Hf on In's site with added H near the interface of amorphous HfO2 on amorphous In2O3, 3.0 Å into the amorphous In2O3 from interface 1 / DFT-HSE06 (remark: one site in one model; one charge is only metastable; the glass itself may hold the carrier; includes a wider rearrangement of the stack; this method missed its lab check) / (+4/+3) charge transition level above the VBM of amorphous In2O3 2.29 eV